Task: estimate the DFT-PBEsol result for the band of the bend of OH bonded to Si (mixed with the bend of CH bonded to two C and Hf; one mode per cell) at the reacting site after the step O-Hf(C5H5)2Cl* + H2O → O-Hf(C5H5)2(OH)* + HCl (earlier: HfCp2Cl2 binds at O-H and loses Cl as HCl) on OH-terminated α-cristobalite SiO2(101) with 4.9 single Si-OH groups per nm² (1.6 nm² cell) (remark: not checked against measurements; another conformer than in r2SCAN+rVV10; the product may have lower forms; rough, from few k-points).
Answer: sum of the two in-plane components of the infrared intensity per cell 62 km/mol